Computed values

B2 TiOs [Pm-3m], structure optimized with r2SCAN by HSE06 + Boltzmann transport with a constant mean free path (remark: not checked against measurements) => three-axis average of the transverse orbital MR at a field-mean free path product of 100 T nm 1.0 %, three-axis average of the transverse orbital MR at a field-mean free path product of 1000 T nm 62 %, orbital Δρ/ρ (B ∥ I, three-axis average, Bℓ = 100 T nm) 0.094 %, orbital Δρ/ρ (B ∥ I, three-axis average, Bℓ = 1000 T nm) 1.3 %
ZrHg3 [Pm-3m], r2SCAN structure by r2SCAN + Boltzmann transport with a constant mean free path (remark: not checked against measurements; the lattice has imaginary phonons at 295 K in one or more functionals) => three-axis average of the transverse orbital MR at a field-mean free path product of 100 T nm 2.3 %, three-axis average of the transverse orbital MR at a field-mean free path product of 1000 T nm 41 %, orbital Δρ/ρ (B ∥ I, three-axis average, Bℓ = 100 T nm) 0.46 %, orbital Δρ/ρ (B ∥ I, three-axis average, Bℓ = 1000 T nm) 8.0 %